1. β-Si3N4(0001) with 6.0 NH2 and 6.0 NH per nm², reaction Ta-N-H* + AlCl3 → Ta-N-AlCl2* + HCl (next cycle's ligand exchange; following N-H* + TaCl5 → N-TaCl4* + HCl and then N-TaCl4* + NH3 → N-TaCl3(NH2)* + HCl and then N-TaCl3(NH2)* + NH3 → N-TaCl2(NH2)2* + HCl and then N-TaCl2(NH2)2* + NH3 → N-TaCl(NH2)3* + HCl and then N-TaCl(NH2)3* + NH3 → N-Ta(NH2)4* + HCl; the grafted Ta is bonded to one NH of the surface), 1.50 nm² cell: HSE06-D3(BJ)//r2SCAN+rVV10 with a ωB97M-V cluster correction (remark: r2SCAN+rVV10 missed its lab check on barriers; a higher saddle may lie on the way; a lower path may exist) Ea from an intermediate 1.54 eV, ΔE‡ relative to separated reactants -1.42 eV, reverse energy barrier from the product state before desorption 1.17 eV
2. (101)-oriented alpha-cristobalite SiO2 with a silanol number of 4.9 OH/nm2 (all single silanols), reaction O-BEt2* + NH3 → O-BEt(NH2)* + C2H6 (co-reactant's ligand exchange; following O-H* + BEt3 → O-BEt2* + C2H6; the grafted B is bonded to one O of the surface), computational cell spanning 1.63 nm^2: RPBE//r2SCAN+rVV10 (remark: r2SCAN+rVV10 missed its lab check on barriers) E(TS) − E(adsorbed reactants) 1.54 eV, ΔE‡ relative to separated reactants 1.18 eV, reverse energy barrier from the product state before desorption 2.23 eV
3. hydroxylated m-HfO2(-111) (2.3 terminal OH nm⁻², 2.3 bridging OH nm⁻²), reaction O-H* + NbF5 → O-NbF4* + HF (first ligand exchange), computational cell spanning 1.31 nm^2: r2SCAN+rVV10 (remark: this method missed its lab check on barriers; other bonds change too) E(TS) − E(adsorbed reactants) 1.11 eV, overall Ea (max. rise from any state to a later state, incl. desorption) 1.40 eV
4. Ge(111), with one H on each top Ge atom, etch step (*Ge)2GeF2 + HCl(g) → (*Ge)GeClF2 + *GeH (HCl breaking the Ge-Ge back bond; once the site has reacted with 1 HF), 1.25 nm² cell: HSE06-D3(BJ)//r2SCAN+rVV10 with a ωB97M-V cluster correction (remark: r2SCAN+rVV10 missed its lab check on barriers) E(TS) − E(adsorbed reactants) 2.04 eV, E(TS) − E(separated reactants) 1.75 eV, backward activation energy Ea,b 1.98 eV
5. Si0.5Ge0.5(100)(2×1) with one Cl per dimer atom, etch step Cl(g) → Cl (on its neighbour Si), with none of the surface's bonds parted (the first reaction of Cl• near the Si-Si back bond of (*Ge)(*GeCl)(*Si)SiCl), in-plane supercell area: 1.22 nm2: RPBE//r2SCAN+rVV10 (remark: r2SCAN+rVV10 missed its lab check on barriers; another bond may react more easily; its electronic state is in doubt; one random arrangement of the alloy; semilocal DFT tends to lower or remove radicals' barriers; the etchant has already bound at the start; the saddle may be that of another motion) transition-state energy relative to the initial state of the path 0.02 eV
6. bare bixbyite In2O3(111), ligand transfer O* + POCl3 → O-POCl2* + Cl*, which hands Cl to a top In atom (originally bonded to 5 O), 1.78 nm² cell: RPBE//r2SCAN+rVV10 (remark: not checked against measurements; the ligand ends on another atom) transition-state energy relative to the initial state of the path 0.68 eV, energy of the transition state relative to the isolated reactants 0.62 eV, activation barrier in the reverse direction 2.11 eV, Ea,overall (largest rise from any state to a later one) 0.68 eV
7. clean (11-20) face of InN, reaction AlCl3(g) → AlCl2* + Cl* (dissociative adsorption; AlCl2 goes to the In atom and Cl to the N atom) at two bonded surface atoms (bare In and bare N), 1.40 nm² simulation cell: r2SCAN+rVV10 (remark: this method missed its lab check on barriers; a lower path may exist) surface reaction barrier from the adsorbed reactant, E_act 3.41 eV, apparent activation energy (TS relative to the separated reactants) -0.50 eV, ΔE‡_rev 0.47 eV
8. Si(100)-(2×1) slab fully F-capped at the dimers, one F per dimer atom, etch step (*Si)2(*SiF)SiF + F(g) → (*Si)2SiF2 + *SiF• (F• breaking the Si-Si dimer bond), in-plane supercell area: 1.18 nm2: r2SCAN+rVV10 (remark: this method missed its lab check on barriers; no saddle was found; semilocal DFT tends to lower or remove radicals' barriers) transition-state energy relative to the initial state of the path 0.00 eV
9. otherwise hydrogen-covered germanium (001)-(2×1) surface, reaction SiH3CH3(g) → SiH3* + CH3* (dissociative adsorption; SiH3 goes to the Sn atom and CH3 to the Ge atom) at neighbouring atoms of two dimers in one row (bare Ge and bare Sn), 2.56 nm² simulation cell: HSE06-D3(BJ)//r2SCAN+rVV10 (remark: r2SCAN+rVV10 missed its lab check on barriers) surface reaction barrier from the adsorbed reactant, E_act 1.34 eV, apparent activation energy (TS relative to the separated reactants) 0.69 eV, ΔE‡_rev 2.33 eV, Ea,overall (largest energy increase from any state to a later one) 1.34 eV